r2SCAN+rVV10 gives Pt_6 on fully CH$_{3}$-terminated Si(111) (one CH$_{3}$ on each top Si atom) (lowest-energy structure found, unreacted with the surface) (remark: this method missed its lab check; a larger cell may hold a lower, longer shape; rests on an intact structure that is metastable against reacting with the surface) an energy per atom relative to the bulk metal of 2.54 eV, a binding energy per atom against free atoms (positive if bound) of 3.57 eV, an energy to split into adsorbed clusters of 4 and 2 atoms of 3.59 eV and an energy to split into adsorbed clusters of 3 and 3 atoms of 1.50 eV. r2SCAN+rVV10 predicts that a 2-atom W cluster on α-cristobalite SiO2(101) with 4.9 NH2 per nm² (lowest form found, unreacted with the surface) (remark: this method missed its lab check; rests on an intact structure that is metastable against reacting with the surface; the surface is metastable, as it has a lower form) has an energy per atom relative to the bulk metal of 5.50 eV and a binding energy per atom against free atoms (positive if bound) of 2.85 eV. RPBE predicts that a 5-atom Ru cluster on bare TiN(111), ending in Ti (lowest form found, unreacted with the surface) (remark: the same calculation in r2SCAN+rVV10 missed its lab check; a much lower form may have been missed; a larger cell may hold a lower, longer shape; the slab's magnetism may be an artefact) has an energy per atom relative to the bulk metal of 0.11 eV, a binding energy per atom against free atoms (positive if bound) of 5.87 eV and an energy to split into adsorbed clusters of 3 and 2 atoms of -0.45 eV.